Computed values

surface-fluorinated α-Al$_{2}$O$_{3}$(0001), 15.3 F nm⁻², reaction Al* + F* + Sn(acac)2(g) → Al(acac)* + SnF(acac)(g) at a top Al atom (originally bonded to 3 O and 3 F), 1.37 nm² cell; ωB97M-V//r²SCAN+rVV10 (remark: not checked against measurements); reaction energy of the ligand's uptake: 1.16 eV
aqueous-phase acidic hydrolysis of the silicon–nitrogen bond by H$_{3}$O⁺ in silicon nitride modeled as the Si(NHSiH$_{3}$)$_{2}$(NH$_{2}$)-NH$_{2}$ cluster, 3 further explicit waters, etchant at 1 mol/L, associative path; ωB97M-V/SMD//B3LYP-D4 (remark: this method missed its lab check; the vibrations don't confirm a saddle; ωB97M-V's Si-N barriers are far below those from measured etch rates); Gibbs energy barrier at 25 °C (largest rise from the reactants or any minimum reached first): 21.2 kJ/mol; log10 of the Eyring rate per bond in s⁻¹ (25 °C, 1 mol/L of etchant): 9.1
amorphous In-Zn-O with In:Zn = 5:1, In atom (bonded to 6 O; to 5 O without the defect; 2.63 Å from the defect) at interstitial H (charge -1; as a hydroxyl; nearest metals In at 2.4 Å, In at 2.6 Å, In at 2.6 Å, In at 2.9 Å and In at 3.0 Å); r²SCAN (remark: such values missed their lab check, which had only other elements; a learned potential made the glass; it may ionize in a larger cell; metals trap two of the electrons, and in HSE06 such forms are almost never as stable as charge +1; includes a lasting rearrangement of the glass); quadrupole coupling C_Q of ¹¹⁵In: 106 MHz; field-gradient asymmetry η: 0.68
cleavage of the Si–Cl bond in Si(SiH$_{3}$)$_{3}$–Cl (a cluster model of halogen-etched silicon) by HF in aqueous solution, 3 further explicit waters, etchant at 1 mol/L, associative path; ωB97M-V/SMD//B3LYP-D4 (remark: this method missed its lab check; rough, as its top isn't a saddle; a lower path may exist); Gibbs energy barrier at 25 °C (largest rise from the reactants or any minimum reached first): 61.2 kJ/mol; log10 of the Eyring rate per bond in s⁻¹ (25 °C, 1 mol/L of etchant): 2.1; log10 of the second-order Eyring rate constant per bond in L mol⁻¹ s⁻¹ (25 °C, dilute limit): 2.1